amorphous InGaZnO4, H atom (neighbours In at 1.71 Å (which has 3 O), In at 2.33 Å (5 O); nearest O at 2.25 and 2.77 Å) at an O vacancy holding one H (charge -1; as H on metal; the missing O was bonded to 3 In and 1 Zn; nearest metals Zn at 1.6 Å, In at 1.9 Å, In at 2.4 Å, In at 2.4 Å and Ga at 3.5 Å) by r2SCAN (remark: such values missed their lab check, which had only other elements; a learned potential made the glass; metals trap two of the electrons, and in HSE06 such forms are almost never as stable as charge +1) => NQCC C_Q for ²H 0.068 MHz, EFG tensor asymmetry 0.11
α-cristobalite SiO2(101) with 4.9 single silanols per nm², Al atom (bonded to H and 2 C, and to O of the surface) of intact adsorbed AlHMe2, coverage 0.61 per nm² by r2SCAN ΔSCF on r2SCAN+rVV10 geometries (remark: its lab check passed, but had no case like this; its calibration, in a metal, may not carry over) => binding energy Eb of the aluminum 2p3/2 level with respect to the vacuum level of the surface without adsorbates (calibrated to one measured line) 78.68 eV
gas-phase ligand-exchange reaction MoO2F2 + SiH2Cl2 → MoH(O)2F + SiHCl2F by r2SCAN-D4//ωB97X-D3(BJ) (remark: not checked against measurements) => activation enthalpy ΔH‡ at 298 K for the singlet pathway from isolated reactants 62.3 kJ/mol
GaAl7N8 [Cm, No. 8], O in an interstitial position, ordered phase of the alloy by HSE06 (remark: a lower state may be missing; this method missed its lab check) => most positive stable charge 1 e, lowest stable charge state q -2 e
Si–N bond scission in aqueous Si(NH2)3-NHSi(CH3)3, a molecular model of SiCN, by H2O with the aid of H3PO4, extra explicit waters: 3, etchant: 1 M, mechanism: associative by r2SCAN-D4/SMD//B3LYP-D4 (remark: this method missed its lab check; in ωB97M-V/SMD it lies below a neighboring minimum, so is no barrier from that side) => ΔG(TS3, H transfer) vs. separated reactants at 25 °C -74.1 kJ/mol
gas-phase reaction GaCl2(NHEt) → GaHCl2 + HN=CHMe by PBE0-D3(BJ) (remark: not checked against measurements) => enthalpy of activation, ΔH‡, at T = 298 K for one step 156.1 kJ/mol, single-step entropy of the transition state relative to the reactants at 298 K and 1 bar -15 J/(mol K)
InAl7N8 [Cm], Cd on In's site, an ordered alloy, with the pure elements as reservoirs by HSE06 (remark: a lower state may be missing; not checked against measurements) => defect formation energy at mid-gap 1.69 eV, energetically most favorable charge state, Fermi level halfway between VBM and CBM -1 e, formation energy E_f of the defect with charge +1 for a Fermi level at the top of the valence band 2.50 eV, formation energy E_f of the defect with charge 0 for a Fermi level at the top of the valence band 2.98 eV, formation energy E_f of the defect with charge -1 for a Fermi level at the top of the valence band 3.97 eV
the aqueous cleavage of the Ge-Si bond of GeHF2-SiH3 (a cluster model of SiGe) by F⁻, 3 further explicit waters, etchant at 1 mol/L, associative path by ωB97M-V/SMD//B3LYP-D4 (remark: this method missed its lab check) => free energy of TS4 (2 hydrogen transfers) relative to the isolated reactants at 25 °C 131.8 kJ/mol, free energy of the product complex with respect to the isolated reactants at 25 °C -28.4 kJ/mol
oxygen loss from adsorbed MoOBr3 (MoOBr3* → MoBr3* + O*) on the Mo/Si-terminated (110) slab of tetragonal MoSi2 by optB88-vdW//rev-vdW-DF2 (remark: this method puts whole depositions too far uphill) => energy change of the surface reaction, each species adsorbed on its own 0.32 eV
N dangling bond bonded to two Si, close to the interface of Si3N4 on (001) Si, 1.6 Å into the amorphous Si3N4 from interface 1, total charge 0, reaction: N• + H2 → N-H + H by LC-ωPBE (remark: one path at one site in one model; the dangling bond's spin starts on another atom; the bonds that change differ from those named; not checked against measurements) => activation barrier in the forward direction 1.44 eV, backward barrier 1.19 eV, energy of the final state relative to the initial state 0.25 eV
interstitial O2 molecule in a-InZnO with In:Zn = 1:1, charge -2, as a peroxide ion, with O bonded to In at 2.20 Å, In at 2.36 Å, In at 2.64 Å, and O bonded to Zn at 2.10 Å, Zn at 2.16 Å, In at 2.19 Å by r2SCAN (remark: a learned potential made the glass; in a larger cell the conduction band may take its electrons) => internuclear separation of the bonded O–O pair 1.495 Å, largest harmonic vibrational wavenumber with only the defect atoms free to move 842 1/cm, mean q_Bader of that O -0.74 e
perovskite-phase KNbO3, film with -2% equibiaxial strain in the (001) plane, P4mm symmetry, axes apc ≤ bpc, monodomain, cell fully clamped, 0 K by PBEsol (remark: the same calculation in r2SCAN+rVV10 missed its lab check; the cell is polar, so this may be a frozen ferroelectric's response) => through-thickness large-signal dielectric constant κ for a ±1 MV/cm field swing 15.1, through-thickness polarization induced by a 1 MV/cm field (polarity with the weaker response) 1.25 μC/cm2, out-of-plane energy storage density at 1 MV/cm (stiffer polarity) 0.62 J/cm³
clean Rh(111), reaction Si2H6 → SiH3* + SiH3* (dissociative adsorption), periodic surface cell, 0.99 nm² by r2SCAN+rVV10 (remark: not checked against measurements; other bonds change too; r2SCAN+rVV10's magnetism here may be an artefact) => energy of the product relative to the separated reactants -6.53 eV
2×1-reconstructed (100) face of germanium with each row consisting of identically oriented SH–Ge–Ge–H dimers, band of the torsion of SH bonded to Ge (one mode per cell), supercell cross-section 1.3 nm² by r2SCAN+rVV10 (remark: not checked against measurements; this method's intensities are noisy on Si and Ge, and weak ones by twofold or more) => integrated IR absorption intensity per cell, polarised along the surface normal 0.1 km/mol
NiSi [Pnma], antisite disorder, long-range order parameter 0.90, where 1 is ordered and 0 random by r2SCAN on PBEsol geometries => density of states at the Fermi level 0.29 states/(eV atom), E − E_perfect per atom 0.095 eV per atom
amorphous phase of In-Ga-Zn-O with 1:3:6 cation stoichiometry, In atom (bonded to 6 O; 3.67 Å from the defect) at interstitial H (charge -1; as H on metal; nearest metals Zn at 1.7 Å, Zn at 1.7 Å, Zn at 2.9 Å, Ga at 3.0 Å and Zn at 3.3 Å) by HSE06 on r2SCAN geometries (remark: such values missed their lab check, which had only other elements; a learned potential made the glass; usually not the lowest form at this charge; includes a lasting rearrangement of the glass; the sign means little, as η is near 1) => QCC C_Q for In-115 66 MHz
gaseous HfCpEt3 by PBE0-D3(BJ) => min. d(Hf-C) (central atom–ligand) 2.221 Å, largest Hf-C separation between central Hf and a ligand C 2.504 Å, IAO partial charge of the central Hf atom 1.43 e, Bader charge of the central Hf atom 2.24 e
bare AlN(10-10) surface, C atom (bonded to 3 H and In, and to Al of the surface; one of 2 alike) of intact adsorbed InMe3, surface concentration Γ = 1.08 nm⁻² by r2SCAN+rVV10 (remark: partly dissociated, with a bond stretched by over 18%; at best metastable, as a reacted form is lower) => C-H bond length (min) 1.09 Å, length of the longest carbon–hydrogen bond 1.11 Å, d(C–In) 2.56 Å, C(adsorbate)-Al(surface) bond distance 2.07 Å, height along the surface normal, measured from the adsorbate-free slab's topmost heavy atom 2.1 Å
clean W(110) surface, reaction [S]* + Hf(NMe2)4 → NMe2* + [S]Hf(NMe2)3* (Hf(NMe2)4 = tetrakis(dimethylamido)hafnium) at a full inhibitor layer of butanethiol (bound by BuSH → C4H9* + S* + ½ H2; 2.7 per nm²), simulation cell cross-section 1.48 nm² by r2SCAN+rVV10 (remark: not checked against measurements; from a constrained structure, not a true saddle) => ΔETS (vs. separated reactants) 0.29 eV, activation energy Ea referenced to the adsorbed state 1.19 eV
amorphous In-Ga-Zn oxide (In:Ga:Zn = 2:1:1), O atom (bonded to 2 In and 1 Ga at 1.81 to 2.12 Å), defect-free, quenched sample 6 by r2SCAN with semicore states (remark: such values missed their lab check; a learned potential made the glass) => ¹⁷O QCC (C_Q) 5.54 MHz
α-Al2O3, N–C defect pair (N_O–C_O), charge 0, spin 1/2, about C1 symmetry, nucleus: N with 1 C at 1.54 Å and 3 Al at 1.84 to 1.95 Å, part of the defect, 1.54 Å from the atom with the most spin by r2SCAN on HSE06 geometries => quadrupolar coupling constant CQ for nitrogen-14 4.26 MHz, integrated spin magnetization in the atom's Voronoi volume 0.079 electrons
dissociative electron ionisation of an isolated CrOCl2 molecule into CrCl2⁺, atomic oxygen and 2 outgoing electrons by B2GP-PLYP-D3(BJ)//ωB97X-D3(BJ) (remark: not checked against measurements; spin-contaminated) => Eth (thermochemical, 0 K) 14.45 eV
the reaction cyclo[CH(SiH)CHCHCHCH]* → (Cp)* + SiH* on Si-terminated C49-TiSi2(021) (axes a < c < b) by rev-vdW-DF2 (remark: not checked against measurements) => energy change of the surface reaction, each species adsorbed on its own 0.02 eV
Si-terminated fluorite CoSi2(100) with a flat, clean surface, simulation cell covering 113 Å² of surface by PBEsol + Boltzmann transport (remark: the same calculation in r2SCAN missed its lab check on pure metals; the bare face reconstructs in this cell) => drift-momentum loss fraction 1 − p on electron scattering (specular = 0) 0.637, (ρ − ρ_bulk)·d per surface of a thick film 10.54 μΩ cm nm, complement of the specularity parameter, 1 - p, before structural relaxation (0 for specular scattering) 0.089, slope of film resistivity versus inverse thickness per surface, thick-film limit, if surface scattering were fully diffuse 16.54 μΩ cm nm
Si(100)-(2×1) with two H atoms per dimer, one at each end, surface Si atom (bonded to H and 2 Si, and to Cl of the adsorbate; 0.1 Å above the adsorbate-free surface's top heavy atom) beside reacted PCl3 (split into Cl2P (on Si) and Cl (on Si)), surface concentration Γ = 0.85 nm⁻² by r2SCAN ΔSCF on r2SCAN+rVV10 geometries (remark: its lab check passed, but had no case like this; other products may be lower) => binding energy Eb of the silicon 2p3/2 level with respect to the vacuum level of the surface without adsorbates (calibrated to one measured line) 105.05 eV, ΔBE(Si 2p3/2) vs. the substrate peak 1.20 eV, initial-state component of the Si 2p3/2 binding energy shift with respect to the substrate line 0.72 eV, Si 2p3/2 XPS shift due to final-state effects, measured from the substrate's own peak 0.48 eV
O-precovered Ru(0001) (0.25 ML, hcp sites, 2×2), C atom (bonded to O and W, and to 3 Ru of the surface; one of 3 alike) of intact adsorbed W(CO)6, surface concentration Γ = 0.99 nm⁻² by PBEsol ΔSCF on r2SCAN+rVV10 geometries (remark: its lab check passed, but had no case like this; at best metastable, as a reacted form is lower) => EB(C 1s) (EF = 0, calibrated to one experimental line) 285.56 eV
gas-phase reaction CdH2 → CdH + H by r2SCAN-D4//PBE0-D3(BJ) => BDE_298 292.0 kJ/mol
all-amorphous HfO2-on-SiO2 stack, O atom (bonded to 3 Hf at 2.04 to 2.16 Å; 1.8 Å from the defect's centre; 3.4 Å into the amorphous HfO2 from the interface) at an O vacancy (charge +2; 2.7 Å into the amorphous HfO2 from the interface) in a stack by PBEsol ΔSCF on HSE06 geometries (remark: atoms' shifts narrowly missed their lab check; one small model of the interface; includes a wider rearrangement of the stack) => O 1s binding energy shift relative to the average inside the defect-free amorphous HfO2 0.77 eV, initial-state term of the O 1s XPS chemical shift, measured from the mean peak position within the amorphous HfO2 layer of the model without the defect 0.83 eV, O 1s binding energy shift arising from final-state effects, relative to the average line inside the amorphous HfO2 in the absence of the defect -0.06 eV
the gas-phase dissociative electron attachment e⁻ + Ir(iPr-amd)(CO)2 → Ir(CO)2 + iPr-amd⁻, iPr-amd: N,N'-diisopropylacetamidinato by PBE0-D3(BJ)//ωB97X-D3(BJ) (remark: not checked against measurements) => Eth (thermochemical, 0 K) 2.72 eV
gaseous NMe2⁺, triplet, cation of: dimethylaminyl radical by ωB97X-D3(BJ) (remark: a ground state's spin is unsure; the ion is taken intact, though it has a lower isomer) => C–H bond length 1.101 Å, C–N bond length 1.397 Å
H interstitial near the Si(001) interface with Si4O5N2, amorphous Si4O5N2 layer, 4.3 Å away from interface 1, bonded to 1 nitrogen when the charge is +1 and to 1 silicon when it is -1 by r2SCAN (remark: one site in one model; one charge is only metastable; the same calculation in HSE06 missed its lab check) => +1/0 trap level above the silicon valence band edge 1.31 eV, 0/-1 trap level above the silicon valence band edge -0.64 eV
amorphous oxide of In and Ga in the atomic ratio 3:1, O atom (bonded to 2 In and 1 Ga; 3.11 Å from the defect) at interstitial H (charge -1; as a hydroxyl; nearest metals Ga at 2.5 Å, In at 2.6 Å, In at 2.9 Å, Ga at 3.0 Å and In at 3.1 Å) by r2SCAN (remark: not checked against measurements; a learned potential made the glass; metals trap two of the electrons, and in HSE06 such forms are almost never as stable as charge +1; without the cell's charged background, about 0.2 eV higher per unit of positive charge; with the core hole its sign may differ) => O 1s binding energy shift without final-state effects, relative to the O average in the defect-free film -0.30 eV, initial-state O 1s core-level shift (CLS) from the same atom's binding energy in the pristine structure -0.19 eV